Simulation summary

HSE06 on r²SCAN geometries gives an O atom (bonded to 2 In, 1 Ga and 1 Zn; 2.89 Å from the defect) at interstitial H (charge -1; as H on metal; nearest metals Ga at 1.8 Å, In at 1.9 Å, Ga at 2.7 Å, Zn at 3.0 Å and In at 3.1 Å) in amorphous InGaZnO4 (a-InGaZnO4) (remark: such values missed their lab check; a learned potential made the glass; usually not the lowest form at this charge) a NQCC C_Q for ¹⁷O of 3.71 MHz.
LAK on r²SCAN geometries predicts that an O atom (bonded to 4 In; 2.50 Å from the defect) at an O vacancy (charge +2; the missing O was bonded to 4 In; nearest metals In at 2.1 Å, In at 2.3 Å, In at 2.7 Å, In at 2.9 Å and In at 3.2 Å) in amorphous mixed oxide of indium, gallium and zinc in the atomic proportions 10:1:1 (remark: such values missed their lab check; a learned potential made the glass) has a NQCC C_Q for ¹⁷O of -1.39 MHz.